DFT results

compound & space group & theory & remark & result \\
\hline
CaGeSeO$_{6}$ & P-31c & DFT (r2SCAN) & - & frequency of the highest phonon mode 769 cm-1; zone-center wavenumber ν$_{LO}$ of the highest longitudinal mode 769 cm-1; average phonon frequency ⟨ω⟩ 427 cm-1; Debye temperature from the mean phonon frequency 819 K; largest gap in the vibrational density of states (VDOS) 36 cm-1; zero-point energy 79.4 meV/atom \\
CaZrSe3 & P63/mmc & r²SCAN+rVV10 & has imaginary modes; may be too low, without LO-TO splitting & frequency of the highest phonon mode 312 cm-1 \\
alpha-Zr$_{5}$Si$_{4}$ & - & DFT (r2SCAN) & - & frequency of the highest phonon mode 402 cm-1; average phonon frequency ⟨ω⟩ 232 cm-1; Debye temperature from the mean phonon frequency 446 K; largest gap in the vibrational density of states (VDOS) 29 cm-1; zero-point energy 43.2 meV/atom; heat capacity per unit mass at constant volume and 298 K 0.352 J/g·K \\
MgHgS2 & Cm & DFT (r2SCAN) & - & frequency of the highest phonon mode 388 cm-1; zone-center wavenumber ν$_{LO}$ of the highest longitudinal mode 388 cm-1; average phonon frequency ⟨ω⟩ 196 cm-1; Debye temperature from the mean phonon frequency 376 K; largest gap in the vibrational density of states (VDOS) 27 cm-1; zero-point energy 36.5 meV/atom \\